DFT results

Calculations on a free film of brookite (Pbca) TiO2 (with water at a chemical potential of -1.0 eV from a free molecule's energy at 0 K, from bulk and surface energies alone) with LDA on r2SCAN+rVV10 geometries (remark: the same calculation in r2SCAN+rVV10 missed its lab check; probably wrong, as the bulk phases come out in the wrong order; rough under about 2 nm) yield a thickness above which it is more stable than the rutile (P42/mnm) phase (at that phase's density) of 0.97 nm.